Simulation summary

Ca7Hf12SnO32 (Cm) | r2SCAN | mass per unit volume 6.86 g/cm^3 | decomposition energy ΔE_d (compound minus competing phases) 87 meV/atom | crystal binding energy relative to isolated atoms 7.08 eV atom⁻¹
rhombohedral FeSn(BO3)2 (R-3, No. 148) | r2SCAN+U | mass per unit volume 4.92 g/cm^3 | decomposition energy ΔE_d (compound minus competing phases) -24 meV/atom
orthorhombic Zr4N (Cmce, No. 64) | PBEsol | mass per unit volume 6.69 g/cm^3 | decomposition energy ΔE_d (compound minus competing phases) 9 meV/atom | DOS at E_F 0.71 per eV per atom
BaSn2 (P-3m1) | r2SCAN+rVV10 | mass per unit volume 5.89 g/cm^3 | decomposition energy ΔE_d (compound minus competing phases) -40 meV/atom | crystal binding energy relative to isolated atoms 3.78 eV atom⁻¹ | DOS at E_F 0.05 per eV per atom
Zn2SiO4-III (Pnma) | r2SCAN | mass per unit volume 4.27 g/cm^3 | decomposition energy ΔE_d (compound minus competing phases) 14 meV/atom | crystal binding energy relative to isolated atoms 4.96 eV atom⁻¹ [experiment: Zn2SiO4 (willemite, R-3): density 3.9 g/cm³]
CaSc2S4 (Pnma) | r2SCAN | mass per unit volume 2.95 g/cm^3 | decomposition energy ΔE_d (compound minus competing phases) -4 meV/atom | crystal binding energy relative to isolated atoms 5.41 eV atom⁻¹
rhombohedral CdInAsTe (R3m, No. 160) | r2SCAN | mass per unit volume 5.64 g/cm^3 | decomposition energy ΔE_d (compound minus competing phases) 42 meV/atom | crystal binding energy relative to isolated atoms 2.59 eV atom⁻¹
YRh16Pt7 (Cm) | r2SCAN | mass per unit volume 14.72 g/cm^3 | decomposition energy ΔE_d (compound minus competing phases) 105 meV/atom | crystal binding energy relative to isolated atoms 5.54 eV atom⁻¹ | DOS at E_F 1.41 per eV per atom